Simulation summary

CaSrPbBaTe4 (P2/m)
functional: rev-vdW-DF2
remark: doubtful: it includes the strain energy of another functional's geometry
energy of mixing ΔE_mix (reference states: Ba2SrCaTe4 and Pb2SrCaTe4, both in space group P2/m): 19.55 meV/atom